With mBEEF, we obtain for orthorhombic WRuCo4Si4 [#65] (remark: doubtful: the cell and its end members may not have kept one structure) an energy of mixing from Co2WSi2 and Co2RuSi2 in the I4/mmm structure of 16.50 meV/atom.